Calculated properties

## Ag₃FeF₈ (space group #1)
r2SCAN+U results
ratio of bulk modulus to shear modulus: 3.57
P-wave velocity V_P: 3.23 km s⁻¹
transverse acoustic velocity: 1.46 km s⁻¹
mean sound velocity v_m: 1.64 km s⁻¹
T_D: 192 K
glass limit of κ_lat: 0.53 W/mK

## Sr₂Ag₃Ga₄Al (space group #115)
r2SCAN meta-GGA results
remark: metallic, and in good metals electrons carry most of the heat
ratio of bulk modulus to shear modulus: 2.32
P-wave velocity V_P: 3.99 km s⁻¹
transverse acoustic velocity: 2.09 km s⁻¹
mean sound velocity v_m: 2.34 km s⁻¹
T_D: 250 K
glass limit of κ_lat: 0.59 W/mK

## Ba₂Au₆GeSi (space group #12)
r2SCAN meta-GGA results
remark: metallic, and in good metals electrons carry most of the heat
ratio of bulk modulus to shear modulus: 4.01
P-wave velocity V_P: 2.93 km s⁻¹
transverse acoustic velocity: 1.27 km s⁻¹
mean sound velocity v_m: 1.43 km s⁻¹
T_D: 148 K
glass limit of κ_lat: 0.37 W/mK

## Sr₂LaAgSe₄ (space group #10)
r2SCAN+rVV10 results
ratio of bulk modulus to shear modulus: 2.17
P-wave velocity V_P: 3.97 km s⁻¹
transverse acoustic velocity: 2.12 km s⁻¹
mean sound velocity v_m: 2.37 km s⁻¹
T_D: 231 K
glass limit of κ_lat: 0.49 W/mK

## MgCuAgZn (space group #216)
r2SCAN meta-GGA results
remark: metallic, and in good metals electrons carry most of the heat
ratio of bulk modulus to shear modulus: 3.21
P-wave velocity V_P: 4.31 km s⁻¹
transverse acoustic velocity: 2.02 km s⁻¹
mean sound velocity v_m: 2.28 km s⁻¹
T_D: 274 K
glass limit of κ_lat: 0.76 W/mK

## SrFeGe (space group #129)
r2SCAN meta-GGA results
ratio of bulk modulus to shear modulus: 1.48
P-wave velocity V_P: 4.20 km s⁻¹
transverse acoustic velocity: 2.50 km s⁻¹
mean sound velocity v_m: 2.77 km s⁻¹
T_D: 291 K
glass limit of κ_lat: 0.64 W/mK

## La₄Mg₃Zn (space group #123)
r2SCAN meta-GGA results
remark: metallic, and in good metals electrons carry most of the heat
ratio of bulk modulus to shear modulus: 1.79
P-wave velocity V_P: 3.68 km s⁻¹
transverse acoustic velocity: 2.08 km s⁻¹
mean sound velocity v_m: 2.32 km s⁻¹
T_D: 222 K
glass limit of κ_lat: 0.45 W/mK

## LiBaB₃S₆ (space group #9)
r2SCAN meta-GGA results
ratio of bulk modulus to shear modulus: 2.25
P-wave velocity V_P: 3.82 km s⁻¹
transverse acoustic velocity: 2.02 km s⁻¹
mean sound velocity v_m: 2.26 km s⁻¹
T_D: 238 K
glass limit of κ_lat: 0.55 W/mK

## Zr₆AgAl (space group #139)
r2SCAN meta-GGA results
remark: metallic, and in good metals electrons carry most of the heat
ratio of bulk modulus to shear modulus: 3.42
P-wave velocity V_P: 4.53 km s⁻¹
transverse acoustic velocity: 2.08 km s⁻¹
mean sound velocity v_m: 2.34 km s⁻¹
T_D: 250 K
glass limit of κ_lat: 0.62 W/mK

## Ca₃InAl (space group #63)
r2SCAN meta-GGA results
remark: metallic, and in good metals electrons carry most of the heat
ratio of bulk modulus to shear modulus: 1.63
P-wave velocity V_P: 4.33 km s⁻¹
transverse acoustic velocity: 2.52 km s⁻¹
mean sound velocity v_m: 2.79 km s⁻¹
T_D: 267 K
glass limit of κ_lat: 0.54 W/mK

## Y2IrZnC (space group P4/mmm)
r2SCAN meta-GGA results
remark: metallic, and in good metals electrons carry most of the heat
ratio of bulk modulus to shear modulus: 1.96
P-wave velocity V_P: 5.06 km s⁻¹
transverse acoustic velocity: 2.79 km s⁻¹
mean sound velocity v_m: 3.11 km s⁻¹
T_D: 346 K
glass limit of κ_lat: 0.83 W/mK

## RhPb₂ (space group #140)
r2SCAN meta-GGA results
remark: metallic, and in good metals electrons carry most of the heat
ratio of bulk modulus to shear modulus: 2.75
P-wave velocity V_P: 3.25 km s⁻¹
transverse acoustic velocity: 1.61 km s⁻¹
mean sound velocity v_m: 1.81 km s⁻¹
T_D: 192 K
glass limit of κ_lat: 0.46 W/mK